formula, space group, case, functional, calculated minimum vertical band gap [eV], measured
zinc-blende MgSe, F-43m, -, DD-RSH-CAM, 4.283, "band gap = 4.05 eV (zinc blende, 300 K)"
RbAuICl, Cm, on the lattice of KAuICl, hybrid DFT (HSE06), 4.615, -